Calculated properties

DFT-r2SCAN predicts that LaNiZn2 in Cmcm has a Zn 3d orbital occupancy per atom of 9.9 and an occupied Zn 3d band center relative to the Fermi level of -7.27 eV.
DFT-r2SCAN gives ordered Ga0.5Al0.5 in P-1 an ε2 at 0.5 eV excluding the intraband (Drude) term of 183, an ε2 at 0.75 eV excluding the intraband (Drude) term of 92, an ε2 at 1 eV excluding the intraband (Drude) term of 69, an ε2 at 1.25 eV excluding the intraband (Drude) term of 57, an ε2 at 1.5 eV excluding the intraband (Drude) term of 53 and an ε2 at 2 eV excluding the intraband (Drude) term of 18.
r2SCAN+rVV10 gives Rb2Sc2NpTe6 in C2/m a largest sphere-integrated spin magnetisation of 3.28 μ_B.
DFT-r2SCAN predicts that Sc4AlC2Bi in P-6m2 has an electronic density of states N(EF) with SO coupling of 0.34 per eV per atom.
r2SCAN+rVV10 predicts that ordered CdSe0.5S0.5 in P3m1 has a shear modulus G of 14.8 GPa, a Young's modulus E of 41.0 GPa, a Poisson's ratio ν of 0.38, a density of 5.23 g cm⁻³, a bulk modulus of 57.9 GPa and a universal elastic anisotropy index of 0.23.
DFT-r2SCAN predicts that CaFe2Al3 in Cmcm has a Vzz(Ca) of -2.91 ×10²¹ V/m², an asymmetry parameter of the electric field gradient at Ca of 0.17, a magnitude of the Ca quadrupole coupling constant of 2.87 MHz, a position of the highest-frequency peak in the calcium NQR spectrum of 0.613 MHz, a Vzz(Fe) of -6.60 ×10²¹ V/m² and an asymmetry parameter of the electric field gradient at Fe of 0.55.
DFT-r2SCAN gives SrAu2F8 in I-4 an effective mass of holes in the a–b plane of 28 mₑ and an effective hole mass along the crystallographic c axis of 33 mₑ.
DFT-HSE06 predicts that Cs8Au5H in I-4 has a calculated bandgap energy of 0.0 eV.
DFT-HSE06 predicts that NaLiCu2O4 in Cm has a calculated minimum vertical gap between the valence and conduction bands of 2.33 eV and a calculated energy gap including spin-orbit interaction of 2.06 eV.
r2SCAN+rVV10 predicts that C8H9FN6O in P-1 has an enthalpy of formation of -0.3 eV per atom.
r2SCAN+rVV10 predicts that Mg(HSO4)2·H2O in P2_1/c has a Vzz(Mg) of -0.183 ×10²¹ V/m², an asymmetry parameter of the electric field gradient at Mg of 0.44, a magnitude of the Mg quadrupole coupling constant of 0.881 MHz and a position of the highest-frequency peak in the magnesium NQR spectrum of 0.255 MHz.
DFT-r2SCAN predicts that Co2Ni3Pt3 in Immm has a saturation magnetization of 0.86 T and a degree of spin polarisation at the Fermi energy of -75 %.
DFT-r2SCAN predicts that Sr4Au in Pm-3m has an average volume per atom of 48 Å³/atom.
DFT-r2SCAN predicts that ZrMoGe in Pnma has a Vzz(Zr) of 3.11 ×10²¹ V/m², an asymmetry parameter of the electric field gradient at Zr of 0.40, a magnitude of the Zr quadrupole coupling constant of 13.2 MHz, a position of the highest-frequency peak in the zirconium NQR spectrum of 3.85 MHz, a Vzz(Mo) of -6.53 ×10²¹ V/m² and an asymmetry parameter of the electric field gradient at Mo of 0.70.
DFT-r2SCAN predicts that Pd12Cu6Ge in R-3 has a shortest Pd–Cu bond length of 2.65 angstrom, a minimum Pd–Pd interatomic distance of 2.66 angstrom and a shortest Pd–Ge bond length of 2.71 angstrom.
DFT-r2SCAN gives Ba7Ta3O15 in P1 an electron effective mass of 23.00 mₑ.
r2SCAN+rVV10 gives Cs2HgCl in Cmcm a minimum Hg–Hg interatomic distance of 2.98 angstrom and a shortest Cs–Cl bond length of 3.40 angstrom.
r2SCAN+U predicts that TaV(PO4)3 in R3c has a Vzz(Ta) of 7.43 ×10²¹ V/m², an asymmetry parameter of the electric field gradient at Ta of 0.00, a magnitude of the Ta quadrupole coupling constant of 570 MHz, a position of the highest-frequency peak in the tantalum NQR spectrum of 122 MHz, a Vzz(V) of -11.1 ×10²¹ V/m² and an asymmetry parameter of the electric field gradient at V of 0.00.
r2SCAN+rVV10 gives C28H12F2I2N4S12 in P-1 an average volume per atom of 14 Å³/atom.
DFT-r2SCAN predicts that TlH2AsO4 in I-42d has a distance to the convex hull of 13 meV per atom, a crystal binding energy relative to isolated atoms of 3.79 eV per atom, a density of 5.18 g cm⁻³ and a formation energy with SOC of -1.141 eV per atom.
DFT-r2SCAN gives InGa4Al in C2/m an ε2 at 3 eV excluding the intraband (Drude) term of 14 and an ε2 at 5 eV excluding the intraband (Drude) term of 2.7.
DFT-r2SCAN predicts that YSiBO5 in P3_121 has an electron effective mass of 2.70 mₑ.
DFT-HSE06 predicts that C5H9NO4 in Ibam has a calculated minimum vertical gap between the valence and conduction bands of 5.18 eV and a calculated energy gap including spin-orbit interaction of 5.18 eV.
r2SCAN+rVV10 shifted to the HSE06 gap gives C14H12O8Zn2 in I4_1/a a RI (long-wavelength limit) of 1.66, an electronic contribution to the dielectric constant of 2.75, an index of refraction n for 589 nm light of 1.68, a long-wavelength birefringence of 0.034, a Δn at 589 nm of 0.036 and an Abbe number of 57.
r2SCAN + spin-orbit coupling predicts that Tl2Pb(SeO4)2 in R-3m has a spin-orbit-induced spin splitting in the valence band of 0.00 meV, a k-linear spin-splitting coefficient of the valence band of 0.00 eV Å, a spin splitting of the conduction band of 0.00 meV and a SOC-induced spin-splitting parameter α (conduction band) of 0.00 eV Å.
DFT-r2SCAN gives Ti8PdAu3 in P4/mmm an average Bader volume of Ti of 13.0 Å^3, an average Bader volume of Pd of 21.4 Å^3 and an average Bader volume of Au of 23.4 Å^3.
r2SCAN+rVV10 predicts that HfGeS4 in Cmc2_1 has an average Bader volume of Hf of 12.0 Å^3, an average Bader volume of Ge of 16.2 Å^3 and an average Bader volume of S of 25.4 Å^3.
DFT-r2SCAN predicts that NaBaPdF6 in C2 has a Bader partial charge averaged over Na sites of 0.90 e, a Bader partial charge averaged over Ba sites of 1.77 e, a Bader partial charge averaged over Pd sites of 1.61 e and a Bader partial charge averaged over F sites of -0.71 e.
DFT-r2SCAN gives Y3Rh2Si2 in Pbcm a compression modulus of 102 GPa.
r2SCAN+rVV10 predicts that HgSeCl in P-1 has an effective mass of holes at 4° to the a-axis of 0.18 mₑ, an effective mass of holes at 21° to the ac-plane normal of 1.4 mₑ and an effective mass of holes in a direction inclined at 19° to [1−1−1] of 7.1 mₑ.
DFT-r2SCAN predicts that RhIrZnAl in F-43m has a compression modulus of 226 GPa.
r2SCAN+rVV10 gives C13H14FIN2 in P-1 an average volume per atom of 10 Å³/atom.